DFT results

With r2SCAN+D3(BJ), we obtain for a (010)-oriented CuBiO2 surface [C2/m, #12] (3.6-Å-thick slab) a surface energy per unit area of 0.4 J/m^2.
Calculations on a (010)-oriented AgIn2Te3I surface [Cm, #8] (11.1-Å-thick slab) with MACE-MPA-0 (machine-learned potential) yield a surface energy per unit area of 0.2 J/m^2.
Calculations on a (010)-oriented Ti3Mo5 surface [C2/m, #12] (11.2-Å-thick slab) with r2SCAN yield a surface energy per unit area of 2.5 J/m^2.
With r2SCAN, we obtain for the (11-20) surface of CoCu6Al [R-3m] (4.0 Å film) a surface energy per unit area of 1.6 J/m^2.
With revTPSS, we obtain for the (100) surface of KAuTe2 [P4/mbm] (16.1 Å film) (remark: doubtful: it includes the strain energy of another functional's geometry) a surface energy per unit area of 0.1 J/m^2.
Calculations on a (100)-oriented Ba2Ag2CoO2Se2 surface [I4/mmm, #139] (4.0-Å-thick slab) with LDA (remark: doubtful: it includes the strain energy of another functional's geometry) yield a surface energy per unit area of 1.0 J/m^2.
With r2SCAN, we obtain for a (100)-oriented LaRu2GeN surface [Cmcm, #63] (5.9-Å-thick slab) a surface energy per unit area of 1.8 J/m^2.
Calculations on a (001)-oriented Sc2GaSn3 surface [I41/amd, #141] (15.1-Å-thick slab) with r2SCAN yield a surface energy per unit area of 0.9 J/m^2.
Calculations on a (100)-oriented Ta3Ni4 surface [I4/mmm, #139] (7.8-Å-thick slab) with PBEsol yield a surface energy per unit area of 3.2 J/m^2.
Calculations on the (100) surface of NiAgCu5 [I4mm] (5.3 Å film) with PBEsol yield a surface energy per unit area of 1.8 J/m^2.
Calculations on a (010)-oriented TiCoNi4Al4 surface [Cm, #8] (4.1-Å-thick slab) with PBEsol yield a surface energy per unit area of 1.9 J/m^2.
With HSEsol+SOC, we obtain for a (100)-oriented CaPt3P surface [I4mm, #107] (4.0-Å-thick slab) (remark: doubtful: it includes the strain energy of another functional's geometry) a surface energy per unit area of 1.3 J/m^2.
Calculations on a (10-10)-oriented PdNi2Au3Sn6 surface [P-3m1, #164] (10.7-Å-thick slab) with HSE06 (remark: doubtful: it includes the strain energy of another functional's geometry) yield a surface energy per unit area of 0.9 J/m^2.
With HSE06, we obtain for the (10-11) surface of Sc4HfN4 [R-3m] (8.2 Å film) (remark: doubtful: it includes the strain energy of another functional's geometry) a surface energy per unit area of 2.3 J/m^2.
Calculations on a (010)-oriented MgSc5N6 surface [C2/m, #12] (4.7-Å-thick slab) with HSE06 (remark: doubtful: it includes the strain energy of another functional's geometry) yield a surface energy per unit area of 3.3 J/m^2.
Calculations on a (100)-oriented CaNi2Ga2 surface [P4/nmm, #129] (4.1-Å-thick slab) with r2SCAN yield a surface energy per unit area of 1.1 J/m^2.
Calculations on a (100)-oriented SrAu4ZnIn surface [I-4m2, #119] (10.6-Å-thick slab) with HSE06 (remark: doubtful: it includes the strain energy of another functional's geometry) yield a surface energy per unit area of 0.8 J/m^2.
Calculations on the (11-20) surface of SnGeSiO6 [P312] (9.6 Å film) with r2SCAN-L (remark: doubtful: it includes the strain energy of another functional's geometry) yield a surface energy per unit area of 1.5 J/m^2.
Calculations on a (010)-oriented La6NO5 surface [C2/m, #12] (5.4-Å-thick slab) with HSE06 (remark: doubtful: it includes the strain energy of another functional's geometry) yield a surface energy per unit area of 1.3 J/m^2.
With HSE06, we obtain for a (110)-oriented half-Heusler ZrNiBi surface (6.6-Å-thick slab) (remark: doubtful: it includes the strain energy of another functional's geometry) a surface energy per unit area of 1.1 J/m^2.
Calculations on a (11-20)-oriented BaPt2In surface [R-3m, #166] (9.3-Å-thick slab) with PBEsol yield a surface energy per unit area of 0.9 J/m^2.
Calculations on the (10-10) surface of BaPd2Ga [P63/mmc] (7.6 Å film) with LDA (remark: doubtful: it includes the strain energy of another functional's geometry) yield a surface energy per unit area of 1.4 J/m^2.
Calculations on a (100)-oriented CrFeCo2 surface [I-4m2, #119] (5.2-Å-thick slab) with MEAM (force field) yield a surface energy per unit area of 2.2 J/m^2.
Calculations on the (110) surface of Cs2AgGaCl6 [Fm-3m] (10.8 Å film) with PBEsol yield a surface energy per unit area of 0.2 J/m^2.
Calculations on a (100)-oriented Mg4Rh3Cu surface [I4/mmm, #139] (4.4-Å-thick slab) with r2SCAN yield a surface energy per unit area of 1.4 J/m^2.
With optB88-vdW, we obtain for the (110) surface of MgVRu2 [P4/mmm] (6.3 Å film) (remark: doubtful: it includes the strain energy of another functional's geometry) a surface energy per unit area of 2.4 J/m^2.
With PET-OMat-S (machine-learned potential), we obtain for a (11-20)-oriented Y2CuAl3 surface [P3m1, #156] (8.9-Å-thick slab) a surface energy per unit area of 1.3 J/m^2.
Calculations on a (100)-oriented GdCu2Si2 surface [I4/mmm, #139] (5.9-Å-thick slab) with MACE-MPA-0 (machine-learned potential) yield a surface energy per unit area of 1.5 J/m^2.
With PBEsol, we obtain for a (11-20)-oriented Nb4GaC2P surface [P-6m2, #187] (8.0-Å-thick slab) a surface energy per unit area of 2.8 J/m^2.
Calculations on the (0001) surface of La2Pd6B [P-3m1] (21.2 Å film) with HSE06 (remark: doubtful: it includes the strain energy of another functional's geometry) yield a surface energy per unit area of 0.9 J/m^2.
With PET-OMat-S (machine-learned potential), we obtain for a (110)-oriented Pt2Ni3 surface [I4/mmm, #139] (7.6-Å-thick slab) a surface energy per unit area of 2.1 J/m^2.
Calculations on a (110)-oriented ordered W0.625Mo0.375 surface [P4/mmm, #123] (6.7-Å-thick slab) with HSE12s (remark: doubtful: it includes the strain energy of another functional's geometry) yield a surface energy per unit area of 3.8 J/m^2.